Nb2TiVO8 (Cmm2) by DFT (r2SCAN) => net magnetic moment 0.25 μB per atom